Calculations on mobile electrons in monoclinic InTaO3 (C2/m) with HSE06 + spin-orbit coupling yield a maximum PF/τ at room temperature of 6.2 ×10¹⁰ W/(m K² s), a maximum PF/τ at 600 K of 18 ×10¹⁰ W/(m K² s) and a maximum PF/τ at 900 K of 28 ×10¹⁰ W/(m K² s).